Simulation summary

| Formula | Space group | Case | Theory | Result |
|---|---|---|---|---|
| CdPbF6 | R-3 | on the lattice of CdRhF6 | HSE06+BSE | EB of the lowest-lying direct exciton 1.112 eV; lowest optically allowed excitonic transition energy 3.696 eV; index of refraction n at a wavelength of 589 nm accounting for electron-hole attraction 1.723 |
| HfZr3Au4Al4 | Imm2 | - | HSE06 | ΔEf -0.68 eV per atom |